Simulation summary

GGA-PBEsol predicts that monoclinic LaTa3O9 [No. 12] (-1.6% [001] uniaxial strain) (remark: doubtful) has a hole mass (harmonic mean over directions) of 1.605 m_e. GGA-PBE gives AlNbO4 [P-4m2] (at 8 GPa) (remark: doubtful) a mean electron effective mass of 0.73 electron masses. GGA-PBE predicts that trigonal Pb2SbAuTe5 [No. 156] (remark: doubtful: it includes the strain energy of another functional's geometry) has a formation energy of -0.1 eV per atom. PET-OMat-S (machine-learned potential) predicts that hexagonal Ac3Ge [No. 194] has an elastic constant C44 of 15.65 GPa and a Poisson's ratio (Hill average) of 0.406. GGA-PBE predicts that rhombohedral CdSnSTe [No. 160] has a formation energy of -0.4 eV per atom. rSCAN gives HfSnO4 [Cmmm] (+2% uniaxial strain along [010], other dimensions held) a mean electron effective mass of 0.35 electron masses. GGA-PBEsol predicts that CuAu-ordered Al0.5In0.5As [No. 115] (+1.6% [110] uniaxial strain) has a mean transverse strain of -0.548 %. LDA predicts that orthorhombic Fe5Ni3 [No. 65] (+2.4% isotropic strain within the (100) plane) (remark: doubtful) has a longest distance from Fe to its first shell of neighbours of 2.489 Å and a strain normal to the (100) plane of -1.042 %.